Computed values

When dissociative electron capture by gaseous TiCl(NH2) to give Ti(NH2) + Cl⁻ is calculated with r²SCAN-D4//ωB97X-D3(BJ) (remark: not checked against measurements), the reaction threshold energy from thermochemistry at 0 K is 1.52 eV.
We ran r²SCAN+rVV10 on a Hf atom (bonded to 4 I, and to O and 2 Ir of the surface) of intact adsorbed HfI4 on Ir(111) with one fcc-bound O atom per four top-layer Ir atoms (2×2 periodicity) (surface concentration Γ = 0.98 nm⁻²) (remark: partly dissociated, with a bond stretched by over 18%; at best metastable, as a reacted form is lower; a bond of the surface opens) and found that its minimum Hf–I bond length is 2.77 angstrom, its longest Hf–I bond is 3.28 angstrom, its length of the Hf-O bond to the substrate is 1.86 angstrom, its shortest Hf–Ir_surf bond distance is 2.72 angstrom, its d_max(Hf–Ir) to the surface is 2.97 angstrom and its height z (z = 0 at the top heavy atom of the adsorbate-free surface) is 1.2 angstrom.
We ran HSE06 ΔSCF on r²SCAN+rVV10 geometries on an F atom (in C5HF6O2, which has no bond to the surface; bonded to C; one of 6 alike) of reacted hexafluoroacetylacetone (enol) (split into C5HF6O2 (with no bond to the surface) and H (on N)) on β-Si3N4(0001) slab terminated by 6.0 NH2 and 6.0 NH per square nanometer of surface (surface concentration Γ = 0.67 nm⁻²) (remark: its lab check passed, but had no case like this; other products may be lower) and found that its binding energy E_b of the fluorine 1s level with respect to the vacuum level of the surface without adsorbates (calibrated to one measured line) is 692.04 eV.
When Ni diffusing by the vacancy mechanism in N3Ta4 in No. 139 (ordered compound, not a random alloy, X_Ta–V_Ta pair (X = migrating atom)) is calculated with r2SCAN meta-GGA (remark: not checked against measurements; activation energies built on it missed their lab check), the migration barrier within the (001) plane is 4.43 eV, the E_m (3D), upper bound is 4.48 eV and the peak energy of the highest impurity–vacancy exchange step, measured from the most strongly bound impurity–vacancy pair is 1.17 eV.
When the gas-phase dissociation TaCl4(OPh) → TaCl4 + OPh is calculated with r²SCAN-D4//ωB97X-D3(BJ) (remark: not checked against measurements), the BDE(0 K) is 3.28 eV.
We ran HISS on Co on the Si site in 4H-silicon carbide (hexagonal Si site, spin moment 3 μB in charge state 0 and 4 μB in charge state -1, metastable in charge state 0) (remark: the spin is unsure; from an extrapolated curve; such barriers missed their lab check, and real ones can be far lower) and found that its ΔE_b for hole capture, q = -1 (classical, from potential energy curves along the configuration coordinate) is 0.46 eV.
We ran HSE06 on r²SCAN geometries on a Ga atom (bonded to 4 O; 3.43 Å from the defect) at an O vacancy (charge +2; the missing O was bonded to 2 Ga and 1 Zn; nearest metals Ga at 2.3 Å, Zn at 2.7 Å, Ga at 3.2 Å, Ga at 3.4 Å and Zn at 3.5 Å) in In-Ga-Zn oxide (amorphous, 1:3:2 metal atomic ratio) (remark: such values missed their lab check; a learned potential made the glass; the sign means little, as η is near 1) and found that its ⁷¹Ga NMR quadrupolar coupling parameter C_Q is 9.6 MHz.
We ran r²SCAN-D4//ωB97X-D3(BJ) on the gas-phase EI fragmentation pathway SiHCl2I + e⁻ → SiHCl2 + I⁺ + 2e⁻ (remark: not checked against measurements) and found that its reaction threshold energy from thermochemistry at 0 K is 13.41 eV.
When the gas-phase reaction Sn(nPr)4 → Sn(nPr)3 + nPr is calculated with ωB97M(2)//PBE0-D3(BJ), the bond dissociation enthalpy at 298 K is 286.0 kJ mol⁻¹.
When the surface reaction MoI4_ads + Si_ads → MoI3_ads + SiI_ads on Si-terminated tetragonal MoSi2(112) is calculated with rev-vdW-DF2 (remark: this method missed its lab check; a lower path, on which other bonds change too, may exist), the barrier height from the separately adsorbed reactants is 0.90 eV.
We ran binary-encounter-Bethe (BEB) theory on Hartree-Fock orbitals with an ωB97M-V threshold on gaseous TaCl4(NMe2) (name: tetrachloro(dimethylamido)tantalum) (remark: not checked against measurements; Hartree-Fock's electronic state may differ from DFT's) and found that its peak value of the total electron ionisation cross-section Q_ion is 22.8 Å² and its electron ionization (EI) cross-section peak energy is 74 eV.
We ran a collision-limit estimate on r²SCAN-D4//PBE0-D3(BJ) on the gas-phase reaction [Ca(NEt2)2]2 → 2 Ca(NEt2)2 (remark: not checked against measurements) and found that its log10 k_∞ (s⁻¹), upper bound, 200 °C is -3.2, its log10 k_∞ (s⁻¹), upper bound, 300 °C is 1.0 and its log10 k_∞ (s⁻¹), upper bound, 400 °C is 3.9.
We ran transition-state theory on r²SCAN+rVV10 on the reaction B-N + NH3 → B-NH2 + H-N of one molecule with one B-N bond in Si28B24N54C8H10 model of amorphous SiBCN with 8 at.% hydrogen (reaction at one typical bond 1.45 Å long, with 2 N and 1 C around the attacked boron and 1 B and 2 Si around the outgoing nitrogen, whose remaining bonds lie 104° and 116° from the reacting bond) (remark: not checked against measurements; the glass is a bond-switching model; other bonds change too; this glass's gap and easiest reactions may be those of defects; includes the molecule's move from another atom, where it may react more easily; the attacked bond doesn't fully break; no tunnelling or back reaction) and found that its log10 of the rate constant in s⁻¹ from the pre-reaction complex at 400 °C is -12.1 and its log10 of the rate constant in s⁻¹ from the pre-reaction complex at 900 °C is -1.2.
When CHCC on Al-terminated Al3Ti(110) is calculated with rev-vdW-DF2 (remark: this method missed its lab check), the formation energy referenced to gas-phase CH4 and H2 is 4.06 eV.
When the reaction MoH2Cp2* → MoH2(cyclo[CCHCHCHCH])(Cp)* + H* on Mo(110) precovered with 4.6 NH per nm² (cell cross-section 1.75 nm^2) is calculated with optB88-vdW//rev-vdW-DF2 (remark: the same calculation in rev-vdW-DF2 missed its lab check on clean surfaces' barriers), the barrier height from the adsorbed reactant to the transition state is 1.19 eV and the transition-state energy relative to the gas-phase reactant is -2.50 eV.
We ran transition-state theory on ωB97M-V//r²SCAN+rVV10 on the reaction SiH3Cl → SiH3* + Cl* on dried amorphous SiO2, with strained, exposed Si and 1.4 free OH per nm² (1.45 nm² cell, gas at 10 Pa) (remark: r2SCAN+rVV10 missed its lab check on sticking probabilities; one patch of a glass that a learned potential made; the slab has a lower form) and found that its log₁₀ of the net reaction rate per surface site (s⁻¹) at 150 °C, side reactions ignored is -2.3, its log₁₀ of the net reaction rate per surface site (s⁻¹) at 250 °C, side reactions ignored is -1.8, its log₁₀ of the net reaction rate per surface site (s⁻¹) at 350 °C, side reactions ignored is -1.4 and its log₁₀ of the net reaction rate per surface site (s⁻¹) at 450 °C, side reactions ignored is -1.1.
We ran GGA-PBEsol on the band of the Si-Si stretch of SiH2 bonded to Si (one mode per cell) at the reacting site after the step Si2H6(g) → Si2H5* + H* (at the two atoms of one dimer (bare Si and bare Ge)) on clean Si(001)-2×1 (2.4 nm² cell) (remark: not checked against measurements; the product may have lower forms) and found that its IR intensity per cell with the field normal to the surface is 1.0 km/mol.
We ran ωB97M-V//ωB97X-D3(BJ) on the gas-phase DI channel e⁻ + CFClBr → 2e⁻ + CFBr⁺ + Cl (remark: not checked against measurements) and found that its reaction threshold energy from thermochemistry at 0 K is 12.40 eV.
We ran HSE06-D3(BJ)//r²SCAN+rVV10 on the reaction O-H* + SiMe2(NMe2)2 → O-SiMe2(NMe2)* + HNMe2 (first ligand exchange) on hydroxylated monoclinic HfO2(-111) surface with terminal and bridging OH densities of 2.3 and 2.3 nm⁻², respectively (periodic surface cell, 1.31 nm²) (remark: not checked against measurements) and found that its E_ads before reaction (negative = bound) is -1.46 eV and its reaction energy for the lowest-energy site found, between separated reactants and separated products is -1.86 eV.
We ran r²SCAN+rVV10 on a surface W atom (bonded to 10 W, and to O of the adsorbate; level with the adsorbate-free surface's top heavy atom; one of 2 alike) beside reacted N2O (split into N2 (on W) and O (on W)) on clean W(110) surface (surface concentration Γ = 0.88 nm⁻²) (remark: other products may be lower) and found that its minimum bond distance r_min(W–W) is 2.65 angstrom, its largest bonded W–W distance is 3.17 angstrom and its substrate–adsorbate bond distance d(W–O) is 2.01 angstrom.
When an isolated pair of neutral He and Sc atoms (lowest electronic state found, relative to the separate atoms) is calculated with scalar-relativistic CCSD(T) (remark: not checked against measurements), the interaction energy at a separation of 0.6 Å is 79.50 eV, the interaction energy at a separation of 0.7 Å is 51.37 eV, the interaction energy at a separation of 0.8 Å is 34.74 eV, the interaction energy at a separation of 0.9 Å is 23.81 eV, the interaction energy at a separation of 1 Å is 16.22 eV and the interaction energy at a separation of 1.1 Å is 10.93 eV.
We ran r²SCAN+rVV10//rev-vdW-DF2 on the reaction Ru(tmm)* → Ru(CH2C(CH)CH2)* + H* on Ru/Si-terminated CsCl-type RuSi(110) (tmm: trimethylenemethane) (remark: this method puts whole depositions too far uphill) and found that its ΔE_rxn (species adsorbed separately) is 0.31 eV.
When anatase TiO2 with 1 Ba for Ti and 2 Ta for Ti in 8 formula units (lowest arrangement found, stress-free, space group P2, the ideal anatase cell's axes a ≤ b) is calculated with DFT-LDA (remark: the same calculation in r2SCAN+rVV10 missed its lab check), the polar soft-mode frequency ω_SM along a is 250 cm^-1, the frequency of the b-polarised soft phonon is 250 cm^-1, the soft TO mode frequency for E ∥ c is 264 cm^-1, the soft-mode fraction of the ionic dielectric constant along a is 0.12, the b-axis soft-mode contribution normalized to the b-axis ionic dielectric constant is 0.12 and the relative weight of the soft mode in the phonon part of the permittivity (E ∥ c) is 0.35.
When the gas-phase reaction TaCl⁻ → Ta⁻ + Cl is calculated with ωB97M-V//ωB97X-D3(BJ) (remark: not checked against measurements; includes a large, rough spin-orbit shift; an atom's spin-orbit lowering may be too small), the fragmentation energy at 0 K is 5.63 eV.